Simulation summary

Calculations on Ge2 Na1 Zn2 [I4/mmm, #139] (+2% uniaxial strain along [001], other dimensions held) with PBEsol yield a DOS within ~0.2 eV of E_F of 0.192 states/eV per atom, a strain energy of 2.933 meV per atom and a uniaxial normal stress (compression negative) of 2.453 GPa.
Calculations on TiW2NbS8 [P3m1] (-2% biaxial strain in the (0001) plane) with PBE+D3(BJ) yield an a-axis lattice constant of 3.157 Å, a unit cell dimension c of 24.03 Å, a density of 6.124 g/cc, a mean nearest-neighbour (NN) spacing of 2.409 Å, a minimum first-shell distance around S of 2.384 Å and a d_max from S to its first coordination shell of 2.438 Å.